Computed values

LaY₃Al₄O₁₂ in No. 155 / r2SCAN meta-GGA / electron DOS effective mass: 3.2 mₑ / conduction band effective density of states N_c at 300 K: 1.4e+20 cm⁻³ / energy difference between the first and second conduction bands: 0.00 eV / hole effective mass: 1.7 mₑ / m_h* (DOS): 3.1 mₑ / effective density of states in the valence band at 300 K: 1.4e+20 cm⁻³
CsNa₂GaF₆ in No. 146 / r2SCAN meta-GGA / electron DOS effective mass: 0.55 mₑ / conduction band effective density of states N_c at 300 K: 1e+19 cm⁻³ / energy difference between the first and second conduction bands: 3.01 eV / hole effective mass: 14 mₑ / m_h* (DOS): 16 mₑ / effective density of states in the valence band at 300 K: 1.6e+21 cm⁻³
ordered Rb₀.₃₇₅K₀.₆₂₅Cl in No. 166 / r²SCAN+rVV10 / electron DOS effective mass: 0.44 mₑ / conduction band effective density of states N_c at 300 K: 7.3e+18 cm⁻³ / energy difference between the first and second conduction bands: 0.97 eV / hole effective mass: 3.7 mₑ / m_h* (DOS): 6.9 mₑ / effective density of states in the valence band at 300 K: 4.6e+20 cm⁻³
Li₃AtBr₂ in No. 9 / r²SCAN+rVV10 / electron DOS effective mass: 0.35 mₑ / conduction band effective density of states N_c at 300 K: 5.1e+18 cm⁻³ / energy difference between the first and second conduction bands: 1.56 eV / hole effective mass: 3.2 mₑ / m_h* (DOS): 6.8 mₑ / effective density of states in the valence band at 300 K: 4.5e+20 cm⁻³
LiTlY₂S₄ in No. 63 / r2SCAN meta-GGA / electron DOS effective mass: 0.94 mₑ / conduction band effective density of states N_c at 300 K: 2.3e+19 cm⁻³ / energy difference between the first and second conduction bands: 0.00 eV / hole effective mass: 0.83 mₑ / m_h* (DOS): 0.90 mₑ / effective density of states in the valence band at 300 K: 2.2e+19 cm⁻³
SrMnS2 in Cmcm / r2SCAN meta-GGA / electron DOS effective mass: 0.97 mₑ / conduction band effective density of states N_c at 300 K: 2.4e+19 cm⁻³ / energy separation to the next conduction band of the same spin: 0.37 eV / hole effective mass: 1.8 mₑ / m_h* (DOS): 2.8 mₑ / effective density of states in the valence band at 300 K: 1.2e+20 cm⁻³
Pb₃Te₂Cl₂ in No. 12 / r²SCAN+rVV10 / electron DOS effective mass: 0.34 mₑ / conduction band effective density of states N_c at 300 K: 5e+18 cm⁻³ / energy difference between the first and second conduction bands: 0.43 eV / hole effective mass: 0.39 mₑ / m_h* (DOS): 0.83 mₑ / effective density of states in the valence band at 300 K: 1.9e+19 cm⁻³
Ca5AgCl12 in C2/m / r²SCAN+rVV10 / electron DOS effective mass: 14 mₑ / conduction band effective density of states N_c at 300 K: 1.3e+21 cm⁻³ / energy separation to the next conduction band of the same spin: 4.55 eV / opposite-spin CB edge relative to the overall CB minimum: 4.56 eV / hole mass m_h along the layers: 49 mₑ / m_h* (DOS): 12 mₑ
Tl₃ScU₂Se₆ in No. 12 / r²SCAN+rVV10 / electron DOS effective mass: 3.2 mₑ / conduction band effective density of states N_c at 300 K: 1.4e+20 cm⁻³ / energy separation to the next conduction band of the same spin: 0.00 eV / hole effective mass: 13 mₑ / m_h* (DOS): 9.6 mₑ / effective density of states in the valence band at 300 K: 7.5e+20 cm⁻³
C12H12CoO6 in P21/c / r²SCAN+rVV10 / electron DOS effective mass: 6.5 mₑ / conduction band effective density of states N_c at 300 K: 4.2e+20 cm⁻³ / energy separation to the next conduction band of the same spin: 0.00 eV / opposite-spin CB edge relative to the overall CB minimum: 0.07 eV / hole effective mass: 12 mₑ / m_h* (DOS): 4.7 mₑ
K₃LaCe₂Se₆ in No. 12 / r²SCAN+rVV10 / electron DOS effective mass: 22 mₑ / conduction band effective density of states N_c at 300 K: 2.6e+21 cm⁻³ / energy separation to the next conduction band of the same spin: 0.00 eV / m_h* (DOS): 31 mₑ / effective density of states in the valence band at 300 K: 4.4e+21 cm⁻³ / separation of the two highest valence bands in the VBM spin channel: 1.56 eV
ZnNiScO₄ in No. 15 / r²SCAN+U / electron DOS effective mass: 2.3 mₑ / conduction band effective density of states N_c at 300 K: 9e+19 cm⁻³ / energy separation to the next conduction band of the same spin: 1.51 eV / hole effective mass: 1.9 mₑ / m_h* (DOS): 2.6 mₑ / effective density of states in the valence band at 300 K: 1e+20 cm⁻³
Na₆MnI₂Br₆ in No. 225 / r²SCAN+U+rVV10 / electron DOS effective mass: 0.35 mₑ / conduction band effective density of states N_c at 300 K: 5.3e+18 cm⁻³ / energy separation to the next conduction band of the same spin: 0.19 eV / hole effective mass: 3.6 mₑ / m_h* (DOS): 3.8 mₑ / effective density of states in the valence band at 300 K: 1.9e+20 cm⁻³
Cs₂PbHgF₆ in No. 225 / r2SCAN meta-GGA / electron DOS effective mass: 1.6 mₑ / conduction band effective density of states N_c at 300 K: 4.9e+19 cm⁻³ / energy difference between the first and second conduction bands: 2.98 eV / hole effective mass: 0.77 mₑ / m_h* (DOS): 2.2 mₑ / effective density of states in the valence band at 300 K: 8.3e+19 cm⁻³
YScN₂ in No. 123 / r2SCAN meta-GGA / electron DOS effective mass: 0.65 mₑ / conduction band effective density of states N_c at 300 K: 1.3e+19 cm⁻³ / energy difference between the first and second conduction bands: 0.00 eV / hole effective mass: 0.47 mₑ / m_h* (DOS): 0.99 mₑ / effective density of states in the valence band at 300 K: 2.5e+19 cm⁻³
LaInSe₂ in No. 38 / r²SCAN+rVV10 / electron DOS effective mass: 1.2 mₑ / conduction band effective density of states N_c at 300 K: 3.5e+19 cm⁻³ / energy difference between the first and second conduction bands: 1.12 eV / hole effective mass: 0.37 mₑ / m_h* (DOS): 0.45 mₑ / effective density of states in the valence band at 300 K: 7.5e+18 cm⁻³